NbMoCu6 (P-6m2) by PET-MAD-S 1.6 (machine-learned potential) (remark: without LO-TO splitting) → top optical phonon 258 cm-1
FePdAgIn (F-43m, cubic), at a pressure of 4 GPa by PBE → net moment 0.8 μB/atom